DFT results

At the LAK on r2SCAN geometries level, an O atom (bonded to 2 In and 1 Ga; to 2 In, 1 Ga and 1 Zn without the defect; 3.37 Å from the defect) at an O vacancy (charge +2; the missing O was bonded to 2 In and 1 Ga; nearest metals Ga at 2.1 Å, In at 2.4 Å, In at 2.8 Å, Ga at 3.5 Å and In at 3.8 Å) in amorphous InGaZnO4 (cooled at 270 K/ps) (remark: such values missed their lab check; a learned potential made the glass; includes a lasting rearrangement of the glass; the sign means little, as η is near 1) shows a quadrupole coupling C_Q of ¹⁷O of -4.68 MHz.